Within r2SCAN, orthorhombic TaAl (Cmmm, no. 65) (remark: doubtful) is found to have a cell length a of 3.791 angstrom and a cell length b of 4.164 angstrom.
Within PBE, Cs2IrCl6 (Fm-3m, No. 225) is found to have a mean atomic volume of 32.9 Å³/atom.